With CCSD(T)//ωB97X-D3(BJ), we obtain for the reaction C2F5CH2OH(g) + e⁻ → CF3CF2CHOH(g) + H⁻(g) (parent molecule: 2,2,3,3,3-pentafluoro-1-propanol) (remark: not checked against measurements) a thermochemical threshold energy at 0 K of 3.34 eV.